Simulation summary

## (100) surface of silicon, initially bare with p(2×2) buckled dimers, after addition of 10.2 chlorine atoms per square nanometer, one impact of a neutral 25 eV Ar atom, incident along the normal, on a line that passes 1.55 Å from Cl 0.7 Å below the top and 1.81 Å from Cl 1.9 Å below the top, slab at 0 K, at the moment of the greatest force on the projectile
DFT (r2SCAN) results
remark: not checked against measurements; one trajectory, not a mean
potential energy with respect to the substrate at rest and the projectile at infinite separation: 7.10 eV

## GaAs (F-43m) with Se on 6.25% of the As sites (1.4×10²¹ cm⁻³), periodic array of neutral dopants, at the undoped r2SCAN lattice, no spin-orbit coupling
TASK on r2SCAN geometries results
remark: not checked against measurements
band velocity at the Fermi surface normalized to the undoped band's (corrected for the dopant array's band folding): 0.97
unfolded-band spectral weight at k_F: 91 %
contribution of selenium orbitals to the band on the Fermi surface (FS): 5.2 %
wavefunction weight of the undoped band on the replaced atom at k_F: 2.4 %